First-principles data

1. monoclinic Cu2CdGeSe3S [Cm, No. 8]: r2SCAN electron effective mass for density of states calculations 0.073 mₑ, effective density of states for electrons at T = 300 K 4.9e+17 per cm³, ΔE to next CB 1.67 eV, valence-band hole effective mass 0.75 mₑ, DOS effective mass m*_DOS (holes) 1.4 mₑ, valence-band effective DOS at 300 K 4.1e+19 per cm³